{"formula": "ScInGe2O7", "sg": "C2", "case": "Ca substituting for Sc, 1 in 4", "xc": "HSE06", "calculated widest gap near the Fermi level [eV]": 3.760, "calculated gap between filled and empty levels [eV]": 0.328, "net spin moment of the cell [μB]": 1, "largest spin moment on one atom [μB]": 0.282}
{"formula": "AgZn2GaS4", "case": "(100) thin film, thickness ≈ 11 Å, indexed as {110} in the underlying tetragonal cell, Se substituted for the outermost S", "xc": "r2SCAN", "electron affinity [eV]": 4.4}
{"formula": "Ba4ZnCd3O4S4", "sg": "Cm", "xc": "PBEsol", "density [g/cm³]": 5.223, "mean distance to the nearest neighbour [Å]": 2.288, "lattice constant a [Å]": 25.42, "lattice constant b [Å]": 4.151, "lattice constant c [Å]": 7.188, "β of the conventional cell [°]": 106.4}
{"formula": "Ba7SrS8", "sg": "P-6m2", "xc": "LDA", "hole mass (harmonic mean over directions) [m_e]": 0.434}